Computed values

## NaLaTi2O6 [R3], neutral Ti-on-La antisite, 40-atom cell
DFT (r2SCAN) results
average displacement of first-nearest-neighbor atoms away from the defect site: -0.444 Å
greatest distance moved by any host atom: 0.458 Å

## CuZrHfSi4 [Cmcm]
DFT-PBEsol results
lowest zone-center optical phonon frequency (negative if imaginary): 76.75 cm⁻¹

## Mn2RuSn [F-43m], (110) surface, 8.6 Å film
DFT-PBEsol results
remark: doubtful
E_vac − EF: 4.46 eV

## PdRuZr4 [P4/mmm], neutral Pd vacancy, 24-atom supercell, elemental reference states
DFT (LDA) results
remark: doubtful: it includes the strain energy of another functional's geometry
formation enthalpy: 2.52 eV

## CoPSe [Pca21]
r²SCAN+rVV10 results
ΔHf: -0.50 eV atom⁻¹

## Zn2HgCdSe4 [Pm]
PET-MAD-S 1.6 (machine-learned potential) results
ΔHf: -0.68 eV atom⁻¹

## WLuO4 [P2/c]
hybrid DFT (HSE06) results
N(E) within ~0.4 eV of EF: 0.220 states/eV per atom

## TiZrSi2Te2 [P4mm]
PBEsol+DMFT results
calculated bandgap: 0.00 eV